Simulation summary

Task: estimate the GW (G₀W₀@PBE) result for Ruddlesden-Popper Sr2TiO4 (I4/mmm) (+2% biaxial strain in the (110) plane).
Answer: computed smallest direct gap 3.854 eV

Q: What does HSE06 hybrid DFT give for cesium lithium indium chloride (Cs2LiInCl4) (P4mm)?
A: The computed smallest direct gap is 4.176 eV.

Q: What does r2SCAN+D3(BJ) give for Cd5S2SeTe2 (R3m) (-1.5% uniaxial strain along [0001])?
A: The computed smallest direct gap is 0.497 eV.

Q: What does HSE06 hybrid DFT give for a 2D sheet of Bi2SbAsSe3Te3 (+2% biaxial strain in its plane)?
A: The computed smallest direct gap is 1.302 eV.

Task: estimate the HSE06 hybrid DFT result for bismuth scandium aluminum oxide (Bi2ScAlO6) (P4/mmm).
Answer: computed smallest direct gap 2.196 eV

Q: What does r2SCAN+D3(BJ) give for α-LiAlO2 (R-3m) (at 12 GPa)?
A: The computed smallest direct gap is 8.326 eV.

Task: estimate the GFN1-xTB (tight binding) result for W2Mo2Se7Te (P3m1).
Answer: computed smallest direct gap 1.381 eV

Task: estimate the GW (G₀W₀@PBEsol) result for ordered Sc0.5In0.25Al0.25N (I-4m2) (-0.8% biaxial strain in the (100) plane).
Answer: computed smallest direct gap 2.783 eV

Q: What does HSE06 hybrid DFT give for barium hafnium sulfide (BaHfS3) (P3m1)?
A: The computed smallest direct gap is 2.529 eV.

Q: What does r2SCAN meta-GGA give for ZrSi2O6 (C222) (at 4 GPa)?
A: The computed smallest direct gap is 5.844 eV.

Q: What does GGA-PBEsol give for lithium aluminum zirconium oxide (LiAlZr2O6) (Pmm2)?
A: The computed smallest direct gap is 2.370 eV.

Task: estimate the r2SCAN meta-GGA result for cubic Na2S (+0.8% biaxial strain in the (001) plane).
Answer: computed smallest direct gap 3.102 eV